Calculated properties

HSE06 ΔSCF on r²SCAN+rVV10 geometries gives a C atom (in C7H15N2, which has no bond to the surface; bonded to N and 2 C; one of 2 alike) of reacted N,N'-dimethyl-2,4-pentanediimine (enamine) (turned into C7H15N2 (with H from the slab, with no bond to the surface)) on α-cristobalite SiO2(101) slab with single (Q3) silanols at a coverage of 4.9 nm⁻² (coverage 0.61 × 10¹⁴ cm⁻²) (remark: its lab check passed, but had no case like this; other products may be lower) a core-level C 1s binding energy (from the vacuum level of the adsorbate-free surface, calibrated to one measured line) of 292.51 eV.